First-principles data

H$_{2}$O(a) → OH(a) + H(a) on the Ir(211) surface with a preadsorbed fluorine density of 14.6 atoms/nm², supercell area of 1.09 nm² by harmonic transition-state theory on r²SCAN+rVV10//rev-vdW-DF2 (remark: the same calculation in rev-vdW-DF2 missed its lab check on clean surfaces' barriers; the layer rearranges into a lower form than its reference; the layer rearranges into a higher form than its reference, and a lower one may exist; the layer has a lower arrangement that the search missed; the barrier may be too high, as the path starts above the reactants' lowest state) → log10 k$_{b}$ (s⁻¹ per site, unit coverages) at 300 °C 6.3
surface reaction *HCl → *Cl + *H on the Ru(0001) surface already carrying 6.9 chlorine atoms per nm², supercell area of 1.02 nm² by harmonic transition-state theory on optB88-vdW//rev-vdW-DF2 (remark: the same calculation in rev-vdW-DF2 missed its lab check on clean surfaces' barriers; the saddle is mainly another motion than the bond's breaking) → log10 k$_{b}$ (s⁻¹ per site, unit coverages) at 300 °C 6.0
surface step CpRh(cod)* → CpRh(cyclo[CCH$_{2}$CH$_{2}$CHCHCH$_{2}$CH$_{2}$CH])* + H* on the Rh(100) surface, cod: 1,5-cyclooctadiene by harmonic transition-state theory on r²SCAN+rVV10//rev-vdW-DF2 (remark: the same calculation in rev-vdW-DF2 missed its lab check on barriers; an adsorbate's ring lies on the surface, and has nearly left its metal; only an estimate, as no saddle converged) → log10 k$_{b}$ (s⁻¹ per site, unit coverages) at 300 °C -13.6